Simulation summary

La4In3 in R-3, wavelength: 350, thickness: 10
functional: PBEsol, for the best-conducting or the mean polarisation
first plasmon energy Ep (best-conducting or mean polarisation): 11.41 eV